First-principles data

tetragonal Sc5Ag4In [P4/mmm], +0.75% biaxial strain in the (001) plane | r2SCAN meta-GGA | density of states within about 0.2 eV of the Fermi level 0.727 states/eV per atom | energy relative to the unstrained cell 0.662 meV/atom | mean in-plane stress, positive in tension 0.733 GPa